V_O + H near the interface of a-HfO2 on a-SiO2, depth in a-HfO2 = 2.0 Å, relative to interface 1; HISS (remark: one site in one model; a metastable level in HSE06; includes a wider rearrangement of the stack; the same calculation in HSE06 missed its lab check); trap energy ET − EV for the 0/-1 transition, with respect to the a-HfO2 valence band: 4.98 eV